{"compound": "AlB3Sb3As", "space_group": "Cm", "method": "r2SCAN", "energy of mixing from AlB3As4 and AlB3Sb4 in the Cm structure [meV/atom]": 17.62}